1. Mo(OH)Cl₄* + H* → MoCl₄* + H₂O* on Si-terminated Mo₅Si₃(110): optB88-vdW//rev-vdW-DF2 (remark: the same calculation in rev-vdW-DF2 missed its lab check; the barrier may be far too high, as the path may not begin at the reactant's lowest pose; only an estimate, as no saddle converged; further bonds break past the saddle) reaction barrier referenced to the separately adsorbed reactants 1.87 eV